According to PBEsol, Cd4LaGd3Pd8 (Pm-3m) has a mean atomic volume of 19.3 A^3/atom.